Compound  Space group  Case  Theory  Remark  Result
Si$_{2}$CGe  P3m1, no. 156  -  PW91  -  DOS within ~0.4 eV of E$_{F}$ 0.202 states/eV per atom
ordered W$_{0.25}$Mo$_{0.75}$N  P$\bar{6}$m2, no. 187  O incorporated on the N sublattice (O$_{\mathrm{N}}$) (next to 3 Mo and 3 W), doped with 25% oxygen  DFT-PBEsol  -  DOS within ~0.4 eV of E$_{F}$ 0.480 states/eV per atom
Ag$_{2}$CuSn  P2$_{1}$/m, no. 11  Pb incorporated on the Ag sublattice (Pb$_{\mathrm{Ag}}$) (11-fold site), -1.2% biaxial strain in the (001) plane (indexed on the ordered cell), 6.25% Pb doping  DFT-PBE  -  DOS within ~0.4 eV of E$_{F}$ 0.287 states/eV per atom
Sn3SiGe4  P-43m  Ga substituting for Si, 1 in 4  DFT-PBEsol  doubtful  DOS within ~0.4 eV of E$_{F}$ 0.123 states/eV per atom
CdZnPF  P-6m2  -  LAK  -  DOS within ~0.4 eV of E$_{F}$ 0.055 states/eV per atom
Ca3Hg3As2P  P3  Si substituting for As (next to 6 Ca and 3 Hg), 1 in 6  DFT-PBE  -  DOS within ~0.4 eV of E$_{F}$ 0.346 states/eV per atom
Sc3AlN  Pm-3m  -  DFT-PBEsol  -  DOS within ~0.4 eV of E$_{F}$ 0.428 states/eV per atom
Sr2ZrRuO6  I4/m  -  LAK  -  DOS within ~0.4 eV of E$_{F}$ 0.257 states/eV per atom; spin polarisation in the vicinity of the Fermi level -99.96 %; highest spin magnetic moment among all atomic sites 1.514 Bohr magnetons
Li2Ga  Cmcm  neutral Li vacancy (14-fold site), 36-atom cell  DFT-r2SCAN  -  DOS within ~0.4 eV of E$_{F}$ 0.243 states/eV per atom
Fe  Cmcm, no. 63  substitutional Co dopant (Co$_{\mathrm{Fe}}$), biaxial ε$_{∥}$ = +1.5% on (10$\bar{1}$0), 12.5% Co  LDA (VWN)  doubtful  DOS within ~0.4 eV of E$_{F}$ 1.510 states/eV per atom
AgPb  Pm-3m  neutral Ag vacancy, 32-atom cell  DFT (LDA)  -  DOS within ~0.4 eV of E$_{F}$ 0.398 states/eV per atom
CuRu  P4/mmm, no. 123  -  DFT-r2SCAN  -  DOS within ~0.4 eV of E$_{F}$ 1.198 states/eV per atom
Ni$_{6}$PSn$_{2}$  P$\bar{6}$2m, no. 189  -  DFT-r2SCAN  -  DOS within ~0.4 eV of E$_{F}$ 0.301 states/eV per atom
HfIr$_{3}$Rh$_{3}$As$_{4}$  Amm2, no. 38  -  WC  -  DOS within ~0.4 eV of E$_{F}$ 0.511 states/eV per atom
CoNi$_{3}$Ge$_{2}$Si$_{2}$  Pm, no. 6  -  DFT-PBE  -  DOS within ~0.4 eV of E$_{F}$ 0.314 states/eV per atom
FeNi3S4  -  sheet  DFT-PBE  -  DOS within ~0.4 eV of E$_{F}$ 0.878 states/eV per atom; spin polarisation in the vicinity of the Fermi level 27.27 %; highest spin magnetic moment among all atomic sites 1.812 Bohr magnetons